reaction Ru(cymene)(chd)* + O* → Ru(cyclo[C(CH(CH3)2)CHCHC(CH2)CHCH])(chd)* + OH* on Ru(0001) precovered with 7.5 O per nm², 1.59 nm² cell, chd: 1,3-cyclohexadiene, cymene: p-cymene | optB88-vdW//rev-vdW-DF2 (remark: the same calculation in rev-vdW-DF2 missed its lab check on clean surfaces' barriers; it binds differently on the clean surface; the clean surface's cell may differ in width) | TS energy shift, covered minus clean surface, gas-referenced: 1.11 eV
*CH₃CH₂I → *C₂H₅ + *I on Mo(110) predosed with iodine to 5.3 atoms nm⁻², 1.12 nm² surface supercell | RPBE//rev-vdW-DF2 | TS energy shift, covered minus clean surface, gas-referenced: 1.54 eV
*Rh(CH₂CHCH₂)₃ → *Rh(CH₂CHCH₂)₂(CH₂CHCH) + *H on Rh(111) predosed with hydrogen to 5.1 atoms nm⁻², 1.57 nm² surface supercell | RPBE//rev-vdW-DF2 (remark: the barrier may be far too high, as the path may not begin at the reactant's lowest pose; the barrier may be too low, as DFT didn't follow the whole path) | TS energy shift, covered minus clean surface, gas-referenced: -0.14 eV
reaction CoCp(CO)2* → Co(CO)2* + (Cp)* on Si-terminated CoSi2(111) precovered with 6.1 Co per nm², 1.49 nm² surface supercell | optB88-vdW//rev-vdW-DF2 (remark: the same calculation in rev-vdW-DF2 missed its lab check on clean surfaces' barriers; DFT didn't follow the whole path; the clean surface's value is doubtful) | TS energy shift, covered minus clean surface, gas-referenced: -1.56 eV
surface reaction CH₃OH(ads) → CH₃O(ads) + H(ads) on Cp-covered Ir(111) (1.9 Cp nm⁻²), 1.61 nm² surface supercell | rev-vdW-DF2 (remark: this method missed its lab check on clean surfaces' barriers; the layer has a lower arrangement that the search missed; it binds differently on the clean surface; the clean surface's cell may differ in width) | TS energy shift, covered minus clean surface, gas-referenced: 0.06 eV
elementary step RuF₅* → RuF₄* + F* on RuAl(100) (Al termination) with CH₃CH(CH₂)CH₃ pre-adsorbed at 2.8 per nm², 1.07 nm² surface supercell | optB88-vdW//rev-vdW-DF2 (remark: the same calculation in rev-vdW-DF2 missed its lab check on clean surfaces' barriers) | TS energy shift, covered minus clean surface, gas-referenced: 0.35 eV
decomposition of SiH₃CH₃* to CH₃* + SiH₃* on Cp-covered Ni/Si-terminated NiSi(111) at 1.9 Cp/nm², 1.54 nm² surface supercell | RPBE//rev-vdW-DF2 (remark: the clean surface was searched harder than the layer; only an estimate, as no saddle converged; the clean surface's cell may differ in width; it binds differently on the clean surface) | TS energy shift, covered minus clean surface, gas-referenced: -0.26 eV